[HSE06 hybrid DFT] HfSiC2 (space group P-4m2), +2% biaxial strain in the (001) plane, other dimensions held: theoretical direct gap Eg,dir = 0.712 eV
[optB88-vdW] ordered In0.25Ga0.75As (space group #121) (remark: doubtful: the gap is so narrow that the bands may be crossed or inverted): theoretical direct gap Eg,dir = 0.030 eV [measured: In0.25Ga0.75As (alloy, F-43m): band gap = 1.18 eV (film, strained on GaAs, optical measurement)]